Simulation summary

compound; symmetry; case; functional; surface energy [J/m2]
C1 In2 Te1(11-20) slab; R3m; 7.9 Å film; PET-MAD-S 1.6 (machine-learned potential); 0.55